Computed values

Calculations on SrY2O4 (space group Pnma) (site: Sr) with PBEsol, at the ground state's structure yield an estimated energy separation from the Ce³⁺ 5d state to the conduction band minimum of 0.70 eV.
Calculations on monoclinic Y₄Ga₂O₉ (space group P2₁/c) with PBEsol, at the ground state's structure yield an estimated energy separation from the Ce³⁺ 5d state to the conduction band minimum of -0.09 eV.
With r2SCAN+U, at the ground state's structure, we obtain for BaGa2B2O7 (space group Cmcm) an estimated energy separation from the Ce³⁺ 5d state to the conduction band minimum of 0.54 eV.
Calculations on Lu4Al2O9 (space group P21/c) with r2SCAN+U, at the ground state's structure yield an estimated energy separation from the Ce³⁺ 5d state to the conduction band minimum of 0.15 eV.
Calculations on Na3GdI6 (space group P21/c) with PBEsol, at the ground state's structure yield an estimated energy separation from the Ce³⁺ 5d state to the conduction band minimum of 1.00 eV.
With PBEsol, at the ground state's structure, we obtain for NaGdO2 (space group R-3m) an estimated energy separation from the Ce³⁺ 5d state to the conduction band minimum of 0.13 eV.
Calculations on Gd(OH)S (space group Pnma) with r2SCAN+U, at the ground state's structure yield an estimated energy separation from the Ce³⁺ 5d state to the conduction band minimum of -0.29 eV.
With r2SCAN+U, at the ground state's structure, we obtain for Rb2KYF6 (space group P21/c) an estimated energy separation from the Ce³⁺ 5d state to the conduction band minimum of 0.45 eV.
Calculations on orthorhombic BaSi₂O₂N₂ (space group Pbcn) with r2SCAN+U, at the ground state's structure yield an estimated energy separation from the Ce³⁺ 5d state to the conduction band minimum of 0.80 eV.
With r2SCAN+U, at the ground state's structure, we obtain for monoclinic Gd₂ZrO₅ (space group P2₁/c) an estimated energy separation from the Ce³⁺ 5d state to the conduction band minimum of 0.31 eV.
With r2SCAN+U, at the ground state's structure, we obtain for rhombohedral Na₃GdI₃Br₃ (space group R3) an estimated energy separation from the Ce³⁺ 5d state to the conduction band minimum of 0.74 eV.
With PBEsol, at the ground state's structure, we obtain for monoclinic Gd(OH)₂Cl (space group P2₁/m) an estimated energy separation from the Ce³⁺ 5d state to the conduction band minimum of 0.46 eV.
With PBEsol, at the ground state's structure, we obtain for calcite lutetium orthoborate an estimated energy separation from the Ce³⁺ 5d state to the conduction band minimum of 0.98 eV.
With PBEsol, at the ground state's structure, we obtain for BaSrSiS4 (space group P21/c) an estimated energy separation from the Ce³⁺ 5d state to the conduction band minimum of 1.04 eV.
Calculations on monoclinic GdBrF₂ (space group P2₁/m) with r2SCAN+U, at the ground state's structure yield an estimated energy separation from the Ce³⁺ 5d state to the conduction band minimum of 0.51 eV.
Calculations on monoclinic Sr₃La₄O₉ (space group Cc) with PBEsol, at the ground state's structure yield an estimated energy separation from the Ce³⁺ 5d state to the conduction band minimum of 0.49 eV.
Calculations on orthorhombic LaMgGa₃O₇ (space group Cmm2) with r2SCAN+U, at the ground state's structure yield an estimated energy separation from the Ce³⁺ 5d state to the conduction band minimum of -0.36 eV.
With r2SCAN+U, at the ground state's structure, we obtain for tetragonal yttrium(III) phosphate an estimated energy separation from the Ce³⁺ 5d state to the conduction band minimum of 1.24 eV.
Calculations on RbLuO2 (space group R-3m) with PBEsol, at the ground state's structure yield an estimated energy separation from the Ce³⁺ 5d state to the conduction band minimum of 0.36 eV.
With r2SCAN+U, at the ground state's structure, we obtain for orthorhombic SrLu₂O₄ (strontium lutetium oxide) (space group Pnma) an estimated energy separation from the Ce³⁺ 5d state to the conduction band minimum of 0.39 eV.
With r2SCAN+U, at the ground state's structure, we obtain for Rb2SrBr4 (space group Pbam) an estimated energy separation from the Ce³⁺ 5d state to the conduction band minimum of 1.68 eV.
With r2SCAN+U, at the ground state's structure, we obtain for La2MgSnO6 (space group R-3) an estimated energy separation from the Ce³⁺ 5d state to the conduction band minimum of 0.28 eV.
With PBEsol, at the ground state's structure, we obtain for BaMg(CO3)2 (space group R-3c) an estimated energy separation from the Ce³⁺ 5d state to the conduction band minimum of 1.63 eV.
Calculations on orthorhombic Gd₂GeB₂O₈ (space group Pbcn) with r2SCAN+U, at the ground state's structure yield an estimated energy separation from the Ce³⁺ 5d state to the conduction band minimum of 0.31 eV.